Q: What does HSE06 ΔSCF on r2SCAN geometries give for a vacancy of Si in β-Si3N4 (P63/m) (charge -2, on the N site with 3 Si at 1.73 Å, atom: N with 2 Si at 1.62 to 1.63 Å, 1.9 Å from the defect) (remark: such values missed their lab check)?
A: The N 1s XPS chemical shift vs. the equivalent site in the defect-free crystal is -3.61 eV and the N 1s core-level shift with respect to the site-averaged pristine bulk value is -3.51 eV.

Task: estimate the scalar-relativistic r2SCAN result for an isolated pair of neutral Mg and P atoms (lowest electronic state found, spin-unrestricted).
Answer: 2M_S at R = 0.5 Å 1, 2M_S at R = 0.6 Å 1, 2M_S at R = 0.7 Å 1, 2M_S at R = 0.8 Å 1, 2M_S at R = 0.9 Å 1 and 2M_S at R = 1 Å 1

Task: estimate the HSE06 (partly with r2SCAN force constants) + T-matrix and Boltzmann transport result for C at the Be position in wurtzite BeO (1E20 defects/cm3 of charge -4, C shifted off its lattice site (interstitial-like, adjacent vacancy), no phonon scattering by carriers, single-mode RTA, 300 K) (remark: the same calculation in r2SCAN missed its lab check on dopants that give free carriers; the defect's scattering is probably a little low).
Answer: frequency below which phonons carry 50% of the heat 7.5 THz and phonon mean free path Λ corresponding to a normalized cumulative thermal conductivity of 50% 27 nm

Q: What does ωB97X-D3(BJ) give for gaseous Hf(MeCp)2Me⁺ (singlet, cation of: methylbis(methylcyclopentadienyl)hafnium)?
A: The ZPVE is 7.104 eV.

Q: What does r2SCAN+rVV10 give for a vacuum-separated ZrO2 (001) slab containing 6 cation planes and constructed from the tetragonal structure (space group P42/nmc) (hkl in the 3.6 × 3.6 × 5.2 Å cell setting, NH-for-O substitution at 2 per 26 Å² on each face) (remark: not checked against measurements)?
A: The cation sublattice layer spacing L1–L2 (L1 at the surface, both faces averaged) is 2.506 angstrom, the cation sublattice layer spacing L2–L3 (L1 at the surface, both faces averaged) is 2.607 angstrom and the cation sublattice layer spacing L3–L4 (L1 at the surface, both faces averaged) is 2.605 angstrom.

Q: What does HSE06 on r2SCAN geometries give for an H atom (of a hydroxyl; nearest O at 0.982 and 1.80 Å; its O has Zn at 2.02 Å (which has 4 O), Zn at 2.13 Å (5 O), In at 2.24 Å (6 O)) at interstitial H (charge +1; as a hydroxyl; nearest metals Zn at 2.3 Å, In at 2.6 Å, In at 2.6 Å, Zn at 2.6 Å and In at 2.9 Å) in a-In-Zn-O (cation ratio In:Zn = 2:1) (remark: such values missed their lab check, which had only other elements; a learned potential made the glass)?
A: The ²H quadrupole coupling constant C_Q is 0.243 MHz and the asymmetry η_Q of the quadrupole coupling tensor is 0.04.

Task: estimate the r²SCAN result for an O atom (bonded to 4 In; to 3 In without the defect; 3.08 Å from the defect) at an O vacancy (charge 0; the missing O was bonded to 4 In; nearest metals In at 1.6 Å, In at 1.8 Å, In at 2.2 Å, In at 2.5 Å and In at 3.6 Å) in In2O3 (amorphous) (remark: not checked against measurements; a learned potential made the glass; with the core hole its sign may differ).
Answer: O 1s BE shift (initial state only) vs. mean O BE of the defect-free film -0.04 eV and O 1s binding energy shift in the initial-state approximation, relative to the same atom without the defect 0.15 eV

Q: What does ωB97M-V//ωB97X-D3(BJ) give for the F⁻ + GeH2F dissociation channel of isolated GeH2F2⁻ (remark: not checked against measurements)?
A: The E_diss at 0 K is 2.32 eV.

Q: What does PBE0-D3(BJ) give for gaseous CoCl2(SMe2)?
A: The dipole moment μ is 5.93 D, the energy of the highest-lying occupied molecular orbital is -7.47 eV, the calculated E_LUMO − E_HOMO is 4.72 eV, the zero point energy is 209.5 kJ/mol, the standard molar entropy at 298 K is 445 J/(mol K) and the harmonic vibrational frequency of the most intense IR band is 447 cm⁻¹.

Q: What does ωB97X-D3(BJ) give for gaseous FeI(CO)3 (name: tricarbonyliodoiron) (remark: a ground state's spin is unsure)?
A: The ∠(C–Fe–I)_max is 180 degrees.

Task: estimate the HSE06 result for B on Si's site next to B on Si's site in 4H-SiC (P63mc) (4H polytype, charge -1, spin 1/2, on the hexagonal site of Si and the hexagonal site of Si, about C1 symmetry, nucleus: C with 4 Si at 1.88 to 1.89 Å, 2.96 Å from the atom with the most spin).
Answer: smallest-magnitude principal value of the ¹³C hyperfine tensor 10.1 MHz, principal ¹³C hyperfine coupling constant of intermediate magnitude 10.4 MHz, ¹³C hyperfine principal value A_zz (largest in magnitude) 21.9 MHz and core polarisation term of the ¹³C isotropic HFCC -3.92 MHz

Q: What does r2SCAN-D4//ωB97X-D3(BJ) give for dissociative electron attachment to gas-phase SiH2BrI yielding H⁻ and SiHBrI (remark: not checked against measurements)?
A: The thermodynamic threshold (T = 0 K) is 2.85 eV.

Q: What does r2SCAN+rVV10 give for iPrOH adsorbed on bare β-Mo2N(001) (molecularly adsorbed at 0.69 per nm²) (remark: the surface is metastable, as it has a lower form)?
A: The deformation energy of the substrate is 0.07 eV, the adsorbate preparation energy is 0.05 eV, the adsorbate-surface interaction energy relative to the deformed fragments is -1.32 eV and the nonlocal vdW term of the adsorption energy is -0.40 eV.

Task: estimate the r²SCAN result for vacancy-assisted Li migration in cubic Mo (Im-3m) (on the Mo sublattice, in a pair with one Mo vacancy) (remark: this method missed its lab check on differences between solutes).
Answer: activation energy of diffusion with equilibrium vacancies 4.42 eV and Q at fixed vacancy concentration 1.31 eV

Q: What does ωB97M-V//PBE0-D3(BJ) give for the gas-phase reaction RhH(CO)4 → Rh(CO)4 + H (remark: not checked against measurements)?
A: The molar reaction enthalpy at 298 K is 287.9 kJ/mol.

Task: estimate the a mean-field microkinetic model on r2SCAN+rVV10//rev-vdW-DF2 (worse than guessing on published processes) result for Ru deposition on an Ru(0001) substrate by thermal ALD with sequential exposures to Ru(MeNC(Me)NMe)2(CO)2 and (CH3)3CNH2 (doses: 10 Pa for 2 s then 100 Pa for 10 s, with 5 s purges, Me-amd: N,N'-dimethylacetamidinate) (remark: this model missed its lab check; the model has no sink for the precursor's carbon, so any that stays limits growth; no growth of Ru, with solid C favoured; that may be false, as this functional puts deposition too far uphill).
Answer: net growth per cycle (GPC) of Ru at 100 °C 0.00 atoms/nm², net growth per cycle (GPC) of Ru at 200 °C 0.00 atoms/nm², net growth per cycle (GPC) of Ru at 300 °C 0.00 atoms/nm² and net growth per cycle (GPC) of Ru at 400 °C 0.00 atoms/nm²

Task: estimate the PBE0-D3(BJ)//ωB97X-D3(BJ) result for the gas-phase dissociative ionization e⁻ + SnH(NH2)3 → Sn(NH2)3⁺ + H + 2 e⁻ (remark: not checked against measurements; a structure keeps a stray imaginary mode).
Answer: thermodynamic threshold (T = 0 K) 9.42 eV

Task: estimate the scalar-relativistic MP2 result for the Rb + Zr system (two neutral atoms in free space) (spin treatment: unrestricted, state: lowest found) (remark: unlike r2SCAN's).
Answer: 2M_S at R = 0.7 Å 1 and 2M_S at R = 1 Å 1

Task: estimate the BEEF-vdW on rev-vdW-DF2 geometries result for an ordered monolayer of the thiol C6H6S (R-SH → RS* + H*, R = phenyl, H* on a surface anion) on bare monoclinic HfO2(001) (remark: not checked against measurements; a small difference, which magnifies errors; at one density or more, includes a rearrangement of the surface).
Answer: energy change per molecule added on taking the packing density from 2.53 to 3.79 per nm² (negative if energy is released) -0.3 eV

Task: estimate the rev-vdW-DF2//r2SCAN+rVV10 result for the ligand transfer F* + Zn(C2H5)2 → C2H5* + ZnF(C2H5), which hands C2H5 to a top Ga atom (originally bonded to 3 F and 2 O) on fluorinated β-phase Ga2O3(010) with 11.6 F per square nanometre (cell area 1.37 nm²) (remark: not checked against measurements; its electronic state is in doubt; the surface is metastable, as it has a lower form).
Answer: E_ads of the reactant prior to reaction (more negative = stronger binding) -0.62 eV

Task: estimate the optB88-vdW//rev-vdW-DF2 result for scission of surface-bound CCHCC into surface-bound CHC and C2 on Ir(211) (remark: not checked against measurements).
Answer: ΔE_r (each adsorbed species calculated separately) -0.81 eV

Task: estimate the r2SCAN + transition-state theory result for H interstitial in amorphous In-Ga-Zn-O (In:Ga:Zn = 5:1:6) (simulation cell of 162 atoms, sample ID 2) (remark: a learned potential made the glass; the activation energy is too high, to judge by measurements).
Answer: lg(D / cm² s⁻¹) at 100 °C for q = +1 -14.9, lg(D / cm² s⁻¹) at 200 °C for q = +1 -12.1, lg(D / cm² s⁻¹) at 300 °C for q = +1 -10.4 and lg(D / cm² s⁻¹) at 400 °C for q = +1 -9.2

Q: What does transition-state theory on ωB97M-V//r2SCAN+rVV10 give for H2 adsorbed on a full inhibitor layer of butylphosphonic acid (bound by BuPO3H2 + OH* → PC4H10O3* + H2O; 0.7 per nm²) on methylated amorphous SiO2 (a model of SiOCH), with 2.8 Si-CH3 and 1.4 OH per nm² (1.45 nm² cell) (remark: r2SCAN+rVV10 missed its lab check on layers' densities and losses; one patch of a glass that a learned potential made; the slab may have a lower form)?
A: The decadic logarithm of the molecular desorption rate constant in s⁻¹ at 450 °C is 13.1.

Task: estimate the PBEsol result for polar Pca2₁ ZrO2 containing La on 12.5% of cation sites together with compensating O-site vacancies on 3.12% of O sites (fully relaxed, single Zr28La4O62 SQS) (remark: not checked against measurements; the polar phase is strongly distorted).
Answer: Hill-averaged bulk modulus 187 GPa and Hill-averaged shear modulus 78 GPa